Calculated properties

Ta(HN(CH3)2)(N(CH3)2)N adsorbed on N-terminated ε-TaN(10-11); rev-vdW-DF2; minimum adsorbate–surface Ta–N distance 2.23 Å; minimum Ta-Ta bond length between adsorbate and surface 2.73 Å; minimum adsorbate–surface N–Ta distance 2.06 Å; d_max(Ta-N) within the adsorbate 2.25 Å; d_max(C-N) within the adsorbate 1.49 Å